DFT results

1. clean Mo(110), surface Mo atom (bonded to 10 Mo, and to N of the adsorbate; level with the adsorbate-free surface's top heavy atom) beside reacted trisilylamine (split into H7NSi3 (on Mo) and 2 × H (on Mo)), surface coverage 0.89 nm⁻²: PBEsol ΔSCF on r2SCAN+rVV10 geometries (remark: its lab check passed, but had no case like this; other products may be lower) core-level Mo 3d5/2 binding energy (from the Fermi level, calibrated to one measured line) 227.77 eV, core-level Mo 3d5/2 binding-energy shift (relative to the substrate's own line) -0.12 eV